Calculated properties

Calculations on interstitial H near the a-Al₂O₃/a-InGa₃Zn₂O₈ interface (0.6 Å from interface 1 in a-InGa₃Zn₂O₈, bonded to 1 O for q = +1 and to 1 Ga + 1 Zn for q = -1) with HSE06 (remark: one site in one model; a metastable level; the glass itself may hold the carrier; the H stays a proton, with its electrons on the stack's own atoms; not converged with the cell's size; its depth differs with its charge; this method missed its lab check) yield a transition level above valence band of amorphous InGa3Zn2O8 (0/-1) of 2.49 eV, a transition level below conduction band of amorphous InGa3Zn2O8 (0/-1) of 0.37 eV, a transition level above valence band of amorphous Al2O3 (0/-1) of 2.23 eV and a transition level below conduction band of amorphous Al2O3 (0/-1) of 3.20 eV.